Computed values

rearranged form of amorphous SiO2 with F, one impact of a neutral 25 eV Ar atom, incident along the normal, on a line that passes 0.81 Å from F at the top and 1.47 Å from Si 1.3 Å below the top, slab at 0 K by r2SCAN molecular dynamics (remark: the total energy wasn't well conserved; one trajectory, not a mean; a learned potential made the glass) -> greatest recoil energy of any of the slab's O atoms 3.64 eV, greatest recoil energy of any of the slab's Si atoms 3.84 eV, greatest recoil energy of any of the slab's F atoms 7.10 eV
bare monoclinic HfO2(-111), one impact of a neutral 5 eV O atom, incident along the normal, aimed at a point 0.1 Å from the highest Hf atom, on a line that passes 1.69 Å from O at the top and 0.10 Å from Hf 0.9 Å below the top, slab at 0 K by r2SCAN molecular dynamics (remark: the total energy wasn't well conserved; one trajectory, not a mean) -> greatest recoil energy of any of the slab's O atoms 1.30 eV, greatest recoil energy of any of the slab's Hf atoms 1.58 eV